Computed values

Crystal & System & Functional & Remark & Result \\
\hline
the gas-phase reaction TiCp(OMe)3 + HF → TiF(OMe)3 + CpH & - & transition-state theory on PBE0-D3(BJ) & not checked against measurements; the barrier from the reactants' complex may be much higher & log10 of the rate per molecule in s⁻¹ under 100 Pa of the co-reactant (200 °C) -2.4; log10 of the rate per molecule in s⁻¹ under 100 Pa of the co-reactant (300 °C) -1.5; log10 of the rate per molecule in s⁻¹ under 100 Pa of the co-reactant (400 °C) -0.9 \\
gas-phase reaction Li(iPr-amd) + H2O → Li(OH) + HiPr-amd & iPr-amd: N,N'-diisopropylacetamidinato & transition-state theory on PBE0-D3(BJ) & not checked against measurements; the saddle lies below the separated products; the reactants first form a complex; the barrier from the reactants' complex may be much higher & log10 of the rate per molecule in s⁻¹ under 100 Pa of the co-reactant (200 °C) 3.2; log10 of the rate per molecule in s⁻¹ under 100 Pa of the co-reactant (300 °C) 4.0; log10 of the rate per molecule in s⁻¹ under 100 Pa of the co-reactant (400 °C) 4.5 \\
gas-phase reaction Cu(hfac)(vtms) + H2 → CuH(vtms) + Hhfac & hfac: hexafluoroacetylacetonato, vtms: vinyltrimethylsilane & transition-state theory on ωB97M-V & not checked against measurements; the saddle lies below the separated products; oxidative addition wasn't searched & log10 of the rate per molecule in s⁻¹ under 100 Pa of the co-reactant (200 °C) -9.2; log10 of the rate per molecule in s⁻¹ under 100 Pa of the co-reactant (300 °C) -6.9; log10 of the rate per molecule in s⁻¹ under 100 Pa of the co-reactant (400 °C) -5.3 \\
gas-phase reaction AlEt2Cl + H2O → AlEtCl(OH) + C2H6 & - & transition-state theory on ωB97M-V//PBE0-D3(BJ) & not checked against measurements; the reactants first form a complex; the barrier from the reactants' complex may be much higher & log10 of the rate per molecule in s⁻¹ under 100 Pa of the co-reactant (200 °C) 3.4; log10 of the rate per molecule in s⁻¹ under 100 Pa of the co-reactant (300 °C) 3.2; log10 of the rate per molecule in s⁻¹ under 100 Pa of the co-reactant (400 °C) 3.1 \\
gas-phase reaction SeH2 + NH3 → SeH(NH2) + H2 & - & transition-state theory on r2SCAN-D4//PBE0-D3(BJ) & not checked against measurements; the barrier from the reactants' complex may be much higher & log10 of the rate per molecule in s⁻¹ under 100 Pa of the co-reactant (200 °C) -28.7; log10 of the rate per molecule in s⁻¹ under 100 Pa of the co-reactant (300 °C) -23.2; log10 of the rate per molecule in s⁻¹ under 100 Pa of the co-reactant (400 °C) -19.3 \\
gas-phase reaction Zr(OiPr)4 + H2S → Zr(OiPr)3(SH) + iPrOH & - & transition-state theory on PBE0-D3(BJ) & not checked against measurements; the saddle lies below the separated products; the barrier from the reactants' complex may be much higher & log10 of the rate per molecule in s⁻¹ under 100 Pa of the co-reactant (200 °C) 0.6; log10 of the rate per molecule in s⁻¹ under 100 Pa of the co-reactant (300 °C) 0.6; log10 of the rate per molecule in s⁻¹ under 100 Pa of the co-reactant (400 °C) 0.7 \\
gas-phase reaction ZnEt2 + H2S → ZnEt(SH) + C2H6 & - & transition-state theory on CCSD(T)//PBE0-D3(BJ) & not checked against measurements; the barrier from the reactants' complex may be much higher & log10 of the rate per molecule in s⁻¹ under 100 Pa of the co-reactant (200 °C) -5.5; log10 of the rate per molecule in s⁻¹ under 100 Pa of the co-reactant (300 °C) -4.1; log10 of the rate per molecule in s⁻¹ under 100 Pa of the co-reactant (400 °C) -3.1 \\
gas-phase reaction Al(NEtMe)3 + H2S → Al(NEtMe)2(SH) + HNEtMe & - & transition-state theory on ωB97M-V//PBE0-D3(BJ) & not checked against measurements; the reactants first form a complex; the barrier from the reactants' complex may be much higher & log10 of the rate per molecule in s⁻¹ under 100 Pa of the co-reactant (200 °C) 3.0; log10 of the rate per molecule in s⁻¹ under 100 Pa of the co-reactant (300 °C) 2.8; log10 of the rate per molecule in s⁻¹ under 100 Pa of the co-reactant (400 °C) 2.7 \\
the gas-phase reaction Al(OtBu)3 + H2O → Al(OH)(OtBu)2 + tBuOH & - & transition-state theory on ωB97M-V//PBE0-D3(BJ) & not checked against measurements; the saddle lies below the separated products; the reactants first form a complex; the barrier from the reactants' complex may be much higher; at the collision or kT/h limit & log10 of the rate per molecule in s⁻¹ under 100 Pa of the co-reactant (400 °C) 6.9 \\
the gas-phase reaction GeI4 + H2O → GeI3(OH) + HI & - & transition-state theory on PBE0-D3(BJ) & not checked against measurements; the barrier from the reactants' complex may be much higher & log10 of the rate per molecule in s⁻¹ under 100 Pa of the co-reactant (200 °C) -7.8; log10 of the rate per molecule in s⁻¹ under 100 Pa of the co-reactant (300 °C) -5.9; log10 of the rate per molecule in s⁻¹ under 100 Pa of the co-reactant (400 °C) -4.6 \\
gas-phase reaction WO2Br2 + SiH4 → WO2HBr + SiH3Br & - & transition-state theory on CCSD(T)//PBE0-D3(BJ) & not checked against measurements & log10 of the rate per molecule in s⁻¹ under 100 Pa of the co-reactant (200 °C) -9.5; log10 of the rate per molecule in s⁻¹ under 100 Pa of the co-reactant (300 °C) -7.3; log10 of the rate per molecule in s⁻¹ under 100 Pa of the co-reactant (400 °C) -5.8 \\
gas-phase reaction Nb(OEt)5 + NH3 → Nb(NH2)(OEt)4 + EtOH & - & transition-state theory on ωB97M(2)//PBE0-D3(BJ) & not checked against measurements; the saddle lies below the separated products; the barrier from the reactants' complex may be much higher & log10 of the rate per molecule in s⁻¹ under 100 Pa of the co-reactant (200 °C) -0.8; log10 of the rate per molecule in s⁻¹ under 100 Pa of the co-reactant (300 °C) -0.3; log10 of the rate per molecule in s⁻¹ under 100 Pa of the co-reactant (400 °C) 0.0 \\
gas-phase reaction Cu(thd)2 + H2 → CuH(thd) + Hthd & thd: 2,2,6,6-tetramethyl-3,5-heptanedionato & transition-state theory on r2SCAN-D4//PBE0-D3(BJ) & not checked against measurements; the saddle lies below the separated products; oxidative addition wasn't searched & log10 of the rate per molecule in s⁻¹ under 100 Pa of the co-reactant (200 °C) -8.5; log10 of the rate per molecule in s⁻¹ under 100 Pa of the co-reactant (300 °C) -6.3; log10 of the rate per molecule in s⁻¹ under 100 Pa of the co-reactant (400 °C) -4.7 \\
gas-phase reaction Si2H6 + NH3 → SiH3(NH2) + SiH4 & - & transition-state theory on PBE0-D3(BJ) & not checked against measurements; the barrier from the reactants' complex may be much higher & log10 of the rate per molecule in s⁻¹ under 100 Pa of the co-reactant (200 °C) -12.9; log10 of the rate per molecule in s⁻¹ under 100 Pa of the co-reactant (300 °C) -10.1; log10 of the rate per molecule in s⁻¹ under 100 Pa of the co-reactant (400 °C) -8.0 \\
gas-phase reaction Ga(NMe2)3 + HF → GaF(NMe2)2 + HNMe2 & - & transition-state theory on PBE0-D3(BJ) & not checked against measurements; the reactants first form a complex; the barrier from the reactants' complex may be much higher; at the collision or kT/h limit & log10 of the rate per molecule in s⁻¹ under 100 Pa of the co-reactant (300 °C) 6.9 \\
the gas-phase reaction SiMe2Cl2 + NH3 → SiMeCl2(NH2) + CH4 & - & transition-state theory on r2SCAN-D4//PBE0-D3(BJ) & not checked against measurements; the barrier from the reactants' complex may be much higher & log10 of the rate per molecule in s⁻¹ under 100 Pa of the co-reactant (200 °C) -18.1; log10 of the rate per molecule in s⁻¹ under 100 Pa of the co-reactant (300 °C) -14.4; log10 of the rate per molecule in s⁻¹ under 100 Pa of the co-reactant (400 °C) -11.9 \\
the gas-phase reaction Hf(NEt2)4 + H2O → Hf(NEt2)3(OH) + HNEt2 & - & transition-state theory on ωB97M(2)//PBE0-D3(BJ) & not checked against measurements; the reactants first form a complex; the barrier from the reactants' complex may be much higher & log10 of the rate per molecule in s⁻¹ under 100 Pa of the co-reactant (200 °C) 4.0; log10 of the rate per molecule in s⁻¹ under 100 Pa of the co-reactant (300 °C) 3.6; log10 of the rate per molecule in s⁻¹ under 100 Pa of the co-reactant (400 °C) 3.3 \\
gas-phase reaction MoOF3 + SiH4 → Mo(O)HF2 + SiH3F & - & transition-state theory on ωB97M(2)//PBE0-D3(BJ) & not checked against measurements & log10 of the rate per molecule in s⁻¹ under 100 Pa of the co-reactant (200 °C) -0.2; log10 of the rate per molecule in s⁻¹ under 100 Pa of the co-reactant (300 °C) 0.2; log10 of the rate per molecule in s⁻¹ under 100 Pa of the co-reactant (400 °C) 0.5 \\
gas-phase reaction Te(OEt)2 + NH3 → Te(NH2)(OEt) + EtOH & - & transition-state theory on r2SCAN-D4//PBE0-D3(BJ) & not checked against measurements; the barrier from the reactants' complex may be much higher & log10 of the rate per molecule in s⁻¹ under 100 Pa of the co-reactant (200 °C) -4.4; log10 of the rate per molecule in s⁻¹ under 100 Pa of the co-reactant (300 °C) -3.2; log10 of the rate per molecule in s⁻¹ under 100 Pa of the co-reactant (400 °C) -2.3 \\
the gas-phase reaction Mo(thd)3 + H2 → MoH(thd)2 + Hthd & thd: 2,2,6,6-tetramethyl-3,5-heptanedionato & transition-state theory on PBE0-D3(BJ) & not checked against measurements; the saddle lies below the separated products; oxidative addition wasn't searched & log10 of the rate per molecule in s⁻¹ under 100 Pa of the co-reactant (200 °C) -10.0; log10 of the rate per molecule in s⁻¹ under 100 Pa of the co-reactant (300 °C) -7.6; log10 of the rate per molecule in s⁻¹ under 100 Pa of the co-reactant (400 °C) -5.9 \\
the gas-phase reaction SrCp2 + H2O → SrCp(OH) + CpH & - & transition-state theory on PBE0-D3(BJ) & not checked against measurements; the saddle lies below the separated products; the barrier from the reactants' complex may be much higher & log10 of the rate per molecule in s⁻¹ under 100 Pa of the co-reactant (200 °C) -0.1; log10 of the rate per molecule in s⁻¹ under 100 Pa of the co-reactant (300 °C) 1.3; log10 of the rate per molecule in s⁻¹ under 100 Pa of the co-reactant (400 °C) 1.5 \\
gas-phase reaction ZrCl4 + H2S → ZrCl3(SH) + HCl & - & transition-state theory on PBE0-D3(BJ) & not checked against measurements; the saddle lies below the separated products; the barrier from the reactants' complex may be much higher & log10 of the rate per molecule in s⁻¹ under 100 Pa of the co-reactant (200 °C) -2.4; log10 of the rate per molecule in s⁻¹ under 100 Pa of the co-reactant (300 °C) -1.4; log10 of the rate per molecule in s⁻¹ under 100 Pa of the co-reactant (400 °C) -0.7 \\
gas-phase reaction PH2(tBu) + HF → PH(tBu)F + H2 & - & transition-state theory on CCSD(T)//PBE0-D3(BJ) & not checked against measurements; the barrier from the reactants' complex may be much higher & log10 of the rate per molecule in s⁻¹ under 100 Pa of the co-reactant (200 °C) -24.8; log10 of the rate per molecule in s⁻¹ under 100 Pa of the co-reactant (300 °C) -20.0; log10 of the rate per molecule in s⁻¹ under 100 Pa of the co-reactant (400 °C) -16.5 \\
gas-phase reaction Ti(NEt2)4 + H2S → Ti(NEt2)3(SH) + HNEt2 & - & transition-state theory on ωB97M(2)//PBE0-D3(BJ) & not checked against measurements; the barrier from the reactants' complex may be much higher & log10 of the rate per molecule in s⁻¹ under 100 Pa of the co-reactant (200 °C) 0.7; log10 of the rate per molecule in s⁻¹ under 100 Pa of the co-reactant (300 °C) 0.9; log10 of the rate per molecule in s⁻¹ under 100 Pa of the co-reactant (400 °C) 1.0 \\
the gas-phase reaction MoCl5 + NH3 → MoCl4(NH2) + HCl & - & transition-state theory on PBE0-D3(BJ) & not checked against measurements; the barrier from the reactants' complex may be much higher & log10 of the rate per molecule in s⁻¹ under 100 Pa of the co-reactant (200 °C) 0.6; log10 of the rate per molecule in s⁻¹ under 100 Pa of the co-reactant (300 °C) 0.9; log10 of the rate per molecule in s⁻¹ under 100 Pa of the co-reactant (400 °C) 1.1 \\
gas-phase reaction Ti(C5Me5)(OMe)3 + HF → TiF(OMe)3 + C5Me5H & - & transition-state theory on PBE0-D3(BJ) & not checked against measurements; the barrier from the reactants' complex may be much higher & log10 of the rate per molecule in s⁻¹ under 100 Pa of the co-reactant (200 °C) -5.2; log10 of the rate per molecule in s⁻¹ under 100 Pa of the co-reactant (300 °C) -3.9; log10 of the rate per molecule in s⁻¹ under 100 Pa of the co-reactant (400 °C) -2.9 \\
gas-phase reaction MoBr4 + SiH4 → MoHBr3 + SiH3Br & - & transition-state theory on PBE0-D3(BJ) & not checked against measurements; oxidative addition wasn't searched & log10 of the rate per molecule in s⁻¹ under 100 Pa of the co-reactant (200 °C) -6.0; log10 of the rate per molecule in s⁻¹ under 100 Pa of the co-reactant (300 °C) -4.3; log10 of the rate per molecule in s⁻¹ under 100 Pa of the co-reactant (400 °C) -3.1 \\
gas-phase reaction ZnEt2 + H2O → ZnEt(OH) + C2H6 & - & transition-state theory on ωB97M-V//PBE0-D3(BJ) & not checked against measurements; the barrier from the reactants' complex may be much higher & log10 of the rate per molecule in s⁻¹ under 100 Pa of the co-reactant (200 °C) -5.8; log10 of the rate per molecule in s⁻¹ under 100 Pa of the co-reactant (300 °C) -4.4; log10 of the rate per molecule in s⁻¹ under 100 Pa of the co-reactant (400 °C) -3.3 \\
gas-phase reaction SiH3Cl + H2O → SiH3(OH) + HCl & - & transition-state theory on PBE0-D3(BJ) & not checked against measurements; the barrier from the reactants' complex may be much higher & log10 of the rate per molecule in s⁻¹ under 100 Pa of the co-reactant (200 °C) -5.7; log10 of the rate per molecule in s⁻¹ under 100 Pa of the co-reactant (300 °C) -4.2; log10 of the rate per molecule in s⁻¹ under 100 Pa of the co-reactant (400 °C) -3.1 \\
gas-phase reaction RuCpEt(CO)2 + H2O → RuCp(OH)(CO)2 + C2H6 & - & transition-state theory on CCSD(T)//PBE0-D3(BJ) & not checked against measurements; the barrier from the reactants' complex may be much higher & log10 of the rate per molecule in s⁻¹ under 100 Pa of the co-reactant (200 °C) -22.3; log10 of the rate per molecule in s⁻¹ under 100 Pa of the co-reactant (300 °C) -18.0; log10 of the rate per molecule in s⁻¹ under 100 Pa of the co-reactant (400 °C) -14.9 \\
gas-phase reaction MoBr4 + NH3 → MoBr3(NH2) + HBr & - & transition-state theory on CCSD(T)//PBE0-D3(BJ) & not checked against measurements; the barrier from the reactants' complex may be much higher & log10 of the rate per molecule in s⁻¹ under 100 Pa of the co-reactant (200 °C) -3.8; log10 of the rate per molecule in s⁻¹ under 100 Pa of the co-reactant (300 °C) -2.5; log10 of the rate per molecule in s⁻¹ under 100 Pa of the co-reactant (400 °C) -1.5 \\
gas-phase reaction InMe2(OiPr) + H2O → InMe2(OH) + iPrOH & - & transition-state theory on ωB97M(2)//PBE0-D3(BJ) & not checked against measurements; the saddle lies below the separated products; the reactants first form a complex; the barrier from the reactants' complex may be much higher & log10 of the rate per molecule in s⁻¹ under 100 Pa of the co-reactant (300 °C) 6.6; log10 of the rate per molecule in s⁻¹ under 100 Pa of the co-reactant (400 °C) 5.9 \\